DFT results

Crystal & Space group & Functional & Formation energy per atom [eV atom⁻¹] \\
\hline
La6Al2As7 & R-3 & r2SCAN meta-GGA & -1.5 \\
Mn3AsSe2 & Immm & r2SCAN meta-GGA & -0.7 \\
U5Sb4 & P6_3/mcm & r²SCAN+rVV10 & -0.5 \\
molybdenum dinitride (MoN2) & Fd-3m & r2SCAN meta-GGA & -0.1 \\
Na2MgSnSe4 & Pmn21 & r²SCAN+rVV10 & -1.0 \\
Er3NiAl3Si2 & P-62m & r2SCAN meta-GGA & -0.8 \\
Rb4CrO(CO3)2(HCO3) & Pm & r²SCAN+U & -1.8 \\
Gd2C & R-3m & r²SCAN+rVV10 & -0.3 \\